Calculated properties

Si (Fd-3m) (under uniaxial strain perpendicular to (100), in-plane lattice parameters fixed) was studied in PBEsol, where its true tensile stress at 1.2% strain equals 1.85 GPa, its true tensile stress at 3% strain equals 4.56 GPa, its true tensile stress at 6% strain equals 8.83 GPa, its true tensile stress at 9% strain equals 12.8 GPa, its true tensile stress at 12% strain equals 16.4 GPa and its true tensile stress at 15% strain equals 19.6 GPa.